Calculated properties

According to r2SCAN+D4, GeBi4Br2 (R-3m) has an E$_f$ of -0.13 eV atom⁻¹.
According to r2SCAN+rVV10, samarium(III) bromide (SmBr$_3$) (Cmcm, #63) has a ρ$_{calc}$ of 5.56 g/cm³ and a signed distance to the hull of all other phases (positive above) of -235 meV per atom. As measured, SmBr3 (Cmcm) has a density of 5.4 g/cm³ (rhombic).
According to r2SCAN+rVV10, Ti3Si3TeSe2 (Cmm2) has an E$_f$ of -0.86 eV atom⁻¹.
According to DFT-r2SCAN, indium fluoride (InF$_3$) (R$\bar{3}$c, #167) has a theoretical E$_{gap}$ of 5.13 eV. Measurements on it find a band gap of 8.2 eV.
According to r2SCANh, Ba$_{14}$AcBi$_6$In$_6$TaO$_{42}$ (R$\bar{3}$, #148) has a ρ$_{calc}$ of 7.69 g/cm³.
At the DFT-r2SCAN level, AlReO4 (P21/c) shows an E$_f$ of -2.37 eV atom⁻¹.
At the DFT-r2SCAN level, Ti4Os5Ge (R-3m) shows a rigidity modulus of 147 GPa and an E of 372 GPa.
According to DFT-r2SCAN, CuZn$_{19}$SnGe$_{19}$N$_{40}$ (P1, #1) (remark: the magnetic order is undecided) has a magnetic moment of 0.01 μB/atom.
At the DFT-PBEsol level, the Mg-Re-Al compound MgRe$_2$Al (P4mm, #99) shows an E$_f$ of -0.05 eV atom⁻¹.
At the DFT-r2SCAN level, a (110)-oriented surface of Cs-Au compound Cs$_2$Au (P4$_2$/mnm, #136) (slab: large) shows a ΔE_H* (r2SCAN) of -0.13 eV, an energy of adsorption of CH$_3$ (r²SCAN meta-GGA) of 0.64 eV and a r2SCAN adsorption energy of H relative to that of CH$_3$ of -0.77 eV.
At the r2SCAN+rVV10 level, Sr$_4$SiTeS (I2$_1$2$_1$2$_1$, #24) shows a ρ$_{calc}$ of 4.08 g/cm³, a signed distance to the hull of all other phases (positive above) of 102 meV per atom and an energy of cohesion of 3.99 eV atom⁻¹.
According to HSE06, with the vacuum from r2SCAN, a (100)-oriented surface of Ag$_2$Nb$_3$O$_7$F$_3$ (P2$_1$, #4) has a HSE06 ionization potential of 9.28 eV and a HSE06 electron affinity of 6.16 eV.
According to DFT-HSE06, Ga$_4$As$_2$O$_9$ (Cccm, #66) has a theoretical minimum vertical gap between the valence and conduction bands of 4.01 eV and a theoretical band gap including spin-orbit coupling of 4.01 eV.
At the DFT-r2SCAN level, VCrSnSb (vanadium chromium tin antimonide) (P3m1, #156) shows a volume per atom of 21.3 Å3/atom.
At the DFT-r2SCAN level, a (100)-oriented surface of LiGa$_2$Al$_3$O$_8$ (lithium gallium aluminum oxide) (P4$_3$32, #212) (remark: may be polar) shows a surface energy γ of 2.34 J m-2.
At the DFT-r2SCAN level, La$_2$CeYTi$_2$O$_{10}$ (Pm, #6) (remark: the magnetic order is undecided) shows a magnetic moment of 0.00 μB/atom.
At the DFT-r2SCAN level, TaRh2 (Pnma) shows a ρ$_{calc}$ of 14.16 g/cm³, a signed distance to the hull of all other phases (positive above) of 12 meV per atom, an energy of cohesion of 6.90 eV atom⁻¹ and an electronic density of states at the Fermi level N(E$_F$) of 0.43 per eV per atom.
According to DFT-r2SCAN, Bi$_{16}$NiPtTi$_{14}$O$_{56}$ (C2, #5) has a maximum magnetic moment on an individual atom of 0.89 μ_B and a μ_0M_s of 0.02 T.
According to DFT-r2SCAN, a (01$\bar{1}$2)-oriented surface of ScNb$_2$C$_3$ (scandium niobium carbide) (P$\bar{3}$m1, #164) has a surface energy γ of 1.50 J m-2.
According to DFT-HSE06, LiAc$_2$NbO$_6$ (lithium actinium niobium oxide) (P2$_1$/c, #14) has a theoretical minimum vertical gap between the valence and conduction bands of 5.12 eV.
According to DFT-r2SCAN, Sc$_{15}$Hf$_7$Al$_{13}$C$_{28}$ (scandium hafnium aluminum carbide) (R3, #146) has a volume per atom of 12.3 Å3/atom.
At the DFT-r2SCAN level, SrYMgTaO$_6$ (P2$_1$, #4) shows a volume per atom of 12.2 Å3/atom.
According to DFT-HSE06, CsScS$_2$ (cesium scandium sulfide) (I$\bar{4}$2d, #122) has a theoretical E$_{gap}$ of 3.97 eV.
At the DFT-r2SCAN level, the K-Mg-Au compound K$_2$MgAu$_9$ (P2/m, #10) shows a bulk elastic modulus of 79 GPa.